First-principles data

| formula | space group | case | theory | remark | substitution energy E_sub [eV] |
|---|---|---|---|---|---|
| ScNiZn₄ | Pmma | W_Sc defect, 1 in 4 | r2SCAN | - | 2.96 |
| chalcopyrite CdGeP₂ | I-42d | Re_Cd defect, 1 in 10 | LDA | doubtful: it includes the strain energy of another functional's geometry | 1.66 |
| Y3Sc2InN6 | Cm | Pb substituting for Y (site 2 of 3), 1 in 6 | PBEsol | - | 5.94 |
| L12-ordered Fe₃Pt | - | Bi_Fe defect, 1 in 24 | HSE06 | doubtful: it includes the strain energy of another functional's geometry | 0.18 |
| BaMnAl₃ | Pm-3m | La_Ba defect, 1 in 8 | r2SCAN | - | -0.80 |
| Mg₃Sc₁₂Zr | P4/mmm | Cd_Sc defect (site 2 of 5), 1 in 24 | PBEsol | - | -0.10 |
| PtPd₉Ag₂ | P4/mmm | Mg_Ag defect, 1 in 4 | SevenNet-l3i5 (machine-learned potential) | - | -2.04 |
| Ga2AlN3 | Pm | In substituting for Al (site 2 of 2), 1 in 8 | PBEsol | - | 3.26 |
| La2RhCo3As4 | C222 | Bi substituting for As (site 1 of 3), 1 in 12 | AM05 | doubtful: it includes the strain energy of another functional's geometry | 2.18 |
| Zr₇C₂N₅ | P-1 | O_N defect (site 1 of 3), 1 in 10 | r2SCAN | - | -1.67 |
| Ge3SiC4 | Pm | Ga substituting for Si, 1 in 4 | r2SCAN | - | -0.20 |
| In6AlP6As | P1 | S substituting for P (site 4 of 6), 1 in 12 | r²SCAN+rVV10 | doubtful | 0.25 |
| In₂SnS | I-42d | Ge_Sn defect, 1 in 8 | PBEsol | - | -0.03 |
| D019 MoIr₃ | - | In_Ir defect, 1 in 18 | PET-OMat-S (machine-learned potential) | - | 1.90 |
| TiIrCo₆ | P4/mmm | Ag_Ir defect, 1 in 4 | PBEsol | - | 1.53 |
| TiMn₂ | Fd-3m | Fe_Mn defect, 1 in 16 | SevenNet-l3i5 (machine-learned potential) | - | -0.01 |
| InGaNSb | Pmn2₁ | O_N defect, 1 in 8 | r²SCAN+D4 | - | -1.97 |
| Ag₃Cu₃P₂S₈ | P1 | Zn_Cu defect (site 2 of 3), 1 in 6 | PET-OMat-S (machine-learned potential) | - | -0.21 |
| ZrAuGa2 | P4/mmm | Cd substituting for Ga, 1 in 16 | HSE06 | doubtful | 0.66 |
| hexagonal WSi2 | P6222 | Al substituting for W, 1 in 9 | BLYP | doubtful: it includes the strain energy of another functional's geometry | 2.50 |
| Ag₄Cu₃Al | R3m | Pd_Ag defect (site 1 of 4), 1 in 16 | r²SCAN+SOC | doubtful: it includes the strain energy of another functional's geometry | -0.50 |
| LaRh₆Ge₃As | P-6m2 | Bi_Ge defect, 1 in 9 | HSE06 | - | 1.82 |
| Ba₃Pt₄Sn₄ | I-42m | Ca_Ba defect, 1 in 9 | MACE-MPA-0 (machine-learned potential) | - | 0.19 |
| ordered In₀.₅Ga₀.₃₇₅Al₀.₁₂₅Sb | Cm | Cd_Ga defect (site 2 of 3), 1 in 6 | BEEF-vdW | - | 0.46 |